Calculated properties

We ran WC on intermetallic Sc3Cu2Li (P4/mmm) (in the unit cell of Sc3Cu2Zn) and found that its DOS near E_F (about ±0.2 eV) is 0.792 states/eV per atom.
When LaPtAu2 (C2/c) (at 4.5 GPa) is calculated with rMS-RPBEl, the DOS near E_F (about ±0.2 eV) is 0.443 states/eV per atom.